With rev-vdW-DF2, we obtain for Al(CH3CH(CH2)CH3)2(Me-amd) adsorbed on Al/Ru-terminated RuAl(110) (Me-amd: N,N'-dimethylacetamidinate) an Al-C bond length of the adsorbed species of 2.02 angstrom, a longest C-C bond length in the adsorbate of 1.54 angstrom, a length of the longest C-H bond within the adsorbed species of 1.15 angstrom, a length of the longest C-N bond within the adsorbed species of 1.48 angstrom and an Al-N bond length of the adsorbed species of 2.11 angstrom.